Simulation summary

CaCdF4 in #59 (2/2 superlattice) was studied in r²SCAN, where its average electron effective mass equals 0.56 m_e. Within HISS+SOC, Ba2P in #225 is found to have an elastic stiffness constant C44 of 9.77 GPa, a Poisson's ratio (Hill) of 0.303, a speed of sound (longitudinal, polycrystalline) of 3.378 km/s, a transverse wave speed cT in a polycrystalline solid of 1.794 km/s and a Debye temperature from elastic constants of 178.5 K. NiCoO2 in #166 ((0001) in-plane biaxial strain of +3.6%) was studied in DFT-LDA, where its electronic density of states near the Fermi level (within about 0.2 eV) equals 0.538 states/eV per atom, its ⟨vF⟩ equals 2.023 10⁵ m/s, its strain energy per atom equals 22.94 meV/atom and its mean in-plane stress (negative in compression) equals 10.71 GPa. Cs2SrCdCl6 in Fm-3m (-1.6% biaxial strain in the (110) plane) was studied in GGA-PBEsol, where its strain energy per atom equals 2.317 meV/atom and its mean in-plane stress (negative in compression) equals -0.758 GPa. Within MN15-L, TaAs in #71 (using the TaSi cell parameters) is found to have an electronic density of states near the Fermi level (within about 0.2 eV) of 0.568 states/eV per atom and a ⟨vF⟩ of 5.343 10⁵ m/s. Sr3NiO4 in R-3c was studied in r2SCAN+rVV10, where its volume equals 15.2 Å3/atom. Within PET-OMat-S (machine-learned potential), LiHfIrGe in #216 (remark: without LO-TO splitting) is found to have a highest-frequency Γ mode without LO–TO splitting of 383 1/cm. Within HSE06+BSE, HfO2 in #12 is found to have a lowest direct exciton binding energy of 1.023 eV, an optical gap (lowest bright exciton) of 5.545 eV and an index of refraction n at a wavelength of 589 nm accounting for electron-hole attraction of 1.992. When HfO2 (phase not stated) is measured, the refractive index is 1.95 (infrared).